Calculated properties

We ran PBEsol on a δ-NbNi₃(100) slab (4.2 Å thick layer) and found that its electron work function is 4.89 eV.

We ran PBE on a bcc tantalum(111) slab (12.5 Å thick layer) and found that its electron work function is 3.82 eV. When the (111) surface of Ta (Im-3m) is measured, the work function is 4 eV (single crystal, (111) face, linear temperature fit extrapolated to 0 K, thermionic emission).

We ran WC on a (010) slab of intermetallic NiCu₂ (~11 Å thick) and found that its electron work function is 4.75 eV.

When a (001) slab of magnesium iron oxide MgFe₂O₃ (approximately 13 Å thick, with Ni on the outermost Fe sites) is calculated with PBE+D2 (remark: doubtful), the electron work function is 4.38 eV.

When a hexagonal tungsten mononitride(112̄0) slab [P6̄m2] (10.0 Å thick layer) is calculated with PBE, the electron work function is 4.46 eV. Measurements on WN (phase not stated) find a work function of 5 eV (capacitor top electrode material).

When an intermetallic CoFe(100) slab [Cmmm] (9.9 Å thick layer) is calculated with LDA, the electron work function is 3.98 eV.

When the (112̄0) surface of zinc aluminum carbide ZnAl₃C₃ [R3m] (8.4 Å thick layer) is calculated with LDA, the electron work function is 4.97 eV.

We ran PBE on the (100) surface of PtNiGeSi [Pmn21] (7.1 Å film) and found that its electron work function is 4.71 eV.